Simulation summary

francium chromium vanadium fluoride FrCrVF₆ (space group Imma) by r2SCAN+U -> number of 3d electrons per chromium atom in filled states 3.9, normalized first moment of the occupied Cr 3d projected density of states about EF -5.12 eV, number of 3d electrons per vanadium atom in filled states 3.3, normalized first moment of the occupied V 3d projected density of states about EF -1.21 eV, number of 2p electrons per fluorine atom in filled states 5.7, normalized first moment of the occupied F 2p projected density of states about EF -6.84 eV
barium cerium oxide Ba₂Ce₂O₅ (space group C2/m) by r2SCAN+U -> number of 2p electrons per oxygen atom in filled states 5.0, occupied O 2p band centre relative to the VBM -3.89 eV
intermetallic CaHfBi₂ (space group R3m) by r2SCAN+rVV10 -> number of 5d electrons per hafnium atom in filled states 2.8, number of 6s electrons per bismuth atom in filled states 1.7, normalized first moment of the occupied Bi 6s projected density of states about EF -11.12 eV, number of 6p electrons per bismuth atom in filled states 4.1, normalized first moment of the occupied Bi 6p projected density of states about EF -2.64 eV
intermetallic La₃RhAu (space group Cmcm) by DFT-r2SCAN -> number of 5d electrons per lanthanum atom in filled states 2.1, normalized first moment of the occupied La 5d projected density of states about EF -1.92 eV, number of 4f electrons per lanthanum atom in filled states 0.2, normalized first moment of the occupied La 4f projected density of states about EF -2.02 eV, number of 4d electrons per rhodium atom in filled states 8.3, normalized first moment of the occupied Rh 4d projected density of states about EF -2.93 eV
Cs₃BP₂ (space group C2/c) by r2SCAN+rVV10 -> number of 5p electrons per cesium atom in filled states 5.9, occupied Cs 5p band centre relative to the VBM -9.03 eV, number of 2p electrons per boron atom in filled states 2.6, number of 3p electrons per phosphorus atom in filled states 4.2, occupied P 3p band centre relative to the VBM -1.35 eV
cesium beryllium scandium fluoride CsBe₂ScF₈ (space group R3̄) by DFT-r2SCAN -> number of 5p electrons per cesium atom in filled states 5.9, occupied Cs 5p band centre relative to the VBM -3.73 eV, number of 3d electrons per scandium atom in filled states 1.0, occupied Sc 3d band centre relative to the VBM -3.10 eV, number of 2p electrons per fluorine atom in filled states 5.6, occupied F 2p band centre relative to the VBM -1.97 eV
Ba2AgZn4Al3 (space group P-4m2) by DFT-r2SCAN -> number of 5p electrons per barium atom in filled states 6.0, normalized first moment of the occupied Ba 5p projected density of states about EF -13.37 eV, number of 4d electrons per silver atom in filled states 9.9, normalized first moment of the occupied Ag 4d projected density of states about EF -5.03 eV, number of 3d electrons per zinc atom in filled states 10, normalized first moment of the occupied Zn 3d projected density of states about EF -7.32 eV
gold tin germanide Au₈Sn₂Ge (space group C2/m) by DFT-r2SCAN -> number of 5d electrons per gold atom in filled states 9.7, normalized first moment of the occupied Au 5d projected density of states about EF -4.52 eV, number of 5s electrons per tin atom in filled states 1.7, normalized first moment of the occupied Sn 5s projected density of states about EF -7.25 eV, number of 5p electrons per tin atom in filled states 2.6, normalized first moment of the occupied Sn 5p projected density of states about EF -3.78 eV
C₆H₁₀CuLi₂O₁₁ (space group P1̄) by r2SCAN+rVV10 -> number of 3d electrons per copper atom in filled states 9.2, occupied Cu 3d band centre relative to the VBM -1.70 eV, number of 1s electrons per hydrogen atom in filled states 0.5, occupied H 1s band centre relative to the VBM -6.28 eV, number of 2p electrons per carbon atom in filled states 2.2, occupied C 2p band centre relative to the VBM -5.85 eV
Mg3Ga (space group I4/mmm) by DFT-r2SCAN -> number of 4s electrons per gallium atom in filled states 1.7, normalized first moment of the occupied Ga 4s projected density of states about EF -6.12 eV, number of 4p electrons per gallium atom in filled states 3.5, normalized first moment of the occupied Ga 4p projected density of states about EF -2.62 eV
actinium iridium germanide AcIr₃Ge₂ (space group P6/mmm) by DFT-r2SCAN -> number of 4s electrons per germanium atom in filled states 1.3, normalized first moment of the occupied Ge 4s projected density of states about EF -10.07 eV, number of 4p electrons per germanium atom in filled states 2.7, normalized first moment of the occupied Ge 4p projected density of states about EF -4.63 eV
Ba2Al3 (space group C2/c) by DFT-r2SCAN -> number of 5p electrons per barium atom in filled states 5.9, normalized first moment of the occupied Ba 5p projected density of states about EF -14.21 eV, number of 3p electrons per aluminum atom in filled states 2.6, normalized first moment of the occupied Al 3p projected density of states about EF -2.29 eV
cesium gold selenide Cs₄AuSe (space group I4₁/amd) by DFT-r2SCAN -> number of 5p electrons per cesium atom in filled states 6.0, normalized first moment of the occupied Cs 5p projected density of states about EF -10.96 eV, number of 5d electrons per gold atom in filled states 9.9, normalized first moment of the occupied Au 5d projected density of states about EF -4.43 eV, number of 4p electrons per selenium atom in filled states 5.4, normalized first moment of the occupied Se 4p projected density of states about EF -2.58 eV
intermetallic V₂Fe₃Al₃ (space group Immm) by DFT-r2SCAN -> number of 3d electrons per vanadium atom in filled states 4.0, normalized first moment of the occupied V 3d projected density of states about EF -1.88 eV, number of 3d electrons per iron atom in filled states 6.9, normalized first moment of the occupied Fe 3d projected density of states about EF -2.41 eV, number of 3p electrons per aluminum atom in filled states 2.5, normalized first moment of the occupied Al 3p projected density of states about EF -3.79 eV
intermetallic SrCa₄InAl₅ (space group P6̄m2) by DFT-r2SCAN -> number of 5s electrons per indium atom in filled states 1.6, normalized first moment of the occupied In 5s projected density of states about EF -4.98 eV, number of 5p electrons per indium atom in filled states 3.3, normalized first moment of the occupied In 5p projected density of states about EF -0.87 eV, number of 3p electrons per aluminum atom in filled states 2.7, normalized first moment of the occupied Al 3p projected density of states about EF -2.54 eV
barium copper ruthenium oxide BaCuRuO₅ (space group C2/c) by r2SCAN+U -> number of 5p electrons per barium atom in filled states 5.9, normalized first moment of the occupied Ba 5p projected density of states about EF -10.88 eV, number of 3d electrons per copper atom in filled states 9.2, normalized first moment of the occupied Cu 3d projected density of states about EF -3.84 eV, number of 4d electrons per ruthenium atom in filled states 5.5, normalized first moment of the occupied Ru 4d projected density of states about EF -4.94 eV
NiRu4Al5 (space group P4/mmm) by DFT-r2SCAN -> number of 3d electrons per nickel atom in filled states 8.9, normalized first moment of the occupied Ni 3d projected density of states about EF -2.10 eV, number of 4d electrons per ruthenium atom in filled states 7.6, normalized first moment of the occupied Ru 4d projected density of states about EF -2.16 eV, number of 3p electrons per aluminum atom in filled states 2.0, normalized first moment of the occupied Al 3p projected density of states about EF -3.84 eV
titanium nickel telluride Ti₆NiTe₂ (space group P6̄2m) by DFT-r2SCAN -> number of 5p electrons per tellurium atom in filled states 4.4, normalized first moment of the occupied Te 5p projected density of states about EF -5.30 eV
intermetallic Zr₈Pd₃In (space group P4/mmm) by DFT-r2SCAN -> number of 5p electrons per indium atom in filled states 2.3, normalized first moment of the occupied In 5p projected density of states about EF -2.70 eV
intermetallic Y₃NiRu (space group Pmmn) by DFT-r2SCAN -> number of 4d electrons per yttrium atom in filled states 2.0, normalized first moment of the occupied Y 4d projected density of states about EF -1.86 eV, number of 3d electrons per nickel atom in filled states 8.9, normalized first moment of the occupied Ni 3d projected density of states about EF -1.93 eV, number of 4d electrons per ruthenium atom in filled states 7.6, normalized first moment of the occupied Ru 4d projected density of states about EF -2.09 eV
intermetallic HoNiGa₄ (space group Cmcm) by DFT-r2SCAN -> number of 4p electrons per gallium atom in filled states 2.1, normalized first moment of the occupied Ga 4p projected density of states about EF -3.85 eV
ordered CdTe₀.₇₅Se₀.₂₅ (space group P4̄3m) by r2SCAN+rVV10 -> number of 4d electrons per cadmium atom in filled states 10, occupied Cd 4d band centre relative to the VBM -8.24 eV, number of 5s electrons per tellurium atom in filled states 1.9, occupied Te 5s band centre relative to the VBM -10.72 eV, number of 5p electrons per tellurium atom in filled states 5.1, occupied Te 5p band centre relative to the VBM -1.91 eV
bismuth zirconium telluride BiZr₄Te₃ (space group Pmmn) by r2SCAN+rVV10 -> number of 5s electrons per tellurium atom in filled states 1.7, normalized first moment of the occupied Te 5s projected density of states about EF -12.33 eV, number of 5p electrons per tellurium atom in filled states 4.3, normalized first moment of the occupied Te 5p projected density of states about EF -4.06 eV
TiVGeC (space group P63mc) by DFT-r2SCAN -> number of 3d electrons per titanium atom in filled states 2.9, normalized first moment of the occupied Ti 3d projected density of states about EF -2.80 eV, number of 3d electrons per vanadium atom in filled states 3.9, normalized first moment of the occupied V 3d projected density of states about EF -2.62 eV, number of 4s electrons per germanium atom in filled states 1.5, normalized first moment of the occupied Ge 4s projected density of states about EF -8.96 eV